Computed values

Cu2HgSiTe2Se2 in No. 5
functional: DFT-HSE06
calculated least direct gap: 0.84 eV
density: 6.28 g/cm³
energy above competing phases: 22 meV/atom

CaAgF4 in I4/mcm
functional: DFT-HSE06
calculated least direct gap: 3.22 eV
calculated band gap with spin-orbit coupling: 3.16 eV

BaY2Si3O10 in No. 11
functional: DFT-HSE06
calculated least direct gap: 6.68 eV

Ag2HgSiSe3S in No. 31
functional: DFT-HSE06
calculated least direct gap: 1.28 eV
calculated band gap with spin-orbit coupling: 1.24 eV
density: 5.88 g/cm³
energy above competing phases: 17 meV/atom

MgCd3Se4 in I-42m
functional: DFT-HSE06
calculated least direct gap: 1.99 eV
calculated band gap with spin-orbit coupling: 1.86 eV
density: 4.98 g/cm³
energy above competing phases: 3 meV/atom

HoTiTaO6 in P21/c
functional: r²SCANh
remark: 4f levels left out
calculated least direct gap: 4.87 eV
calculated band gap with spin-orbit coupling: 4.85 eV

Al2SiTe in No. 122
functional: DFT-HSE06
calculated least direct gap: 1.58 eV
calculated band gap with spin-orbit coupling: 1.45 eV

Cs2NaCrF6 in No. 166
functional: r²SCAN+U
calculated least direct gap: 4.11 eV

MnAlSi in No. 107
functional: DFT-HSE06
calculated least direct gap: 2.32 eV

MgCr2Se4 in No. 12
functional: DFT-HSE06
calculated least direct gap: 1.59 eV
calculated band gap with spin-orbit coupling: 0.99 eV

Mg2Si in Fm-3m
functional: HSEsol
calculated least direct gap: 2.56 eV
density: 2.03 g/cm³
energy above competing phases: -58 meV/atom
measured: smallest direct gap = 2.1 eV (fluorite, Γ15 to Γ1 transition, from optical spectra), density = 1.94 g/cm³ (cubic, 298 K)

Bi2Mg4O9 in No. 165
functional: DFT-HSE06
calculated least direct gap: 2.85 eV
calculated band gap with spin-orbit coupling: 2.87 eV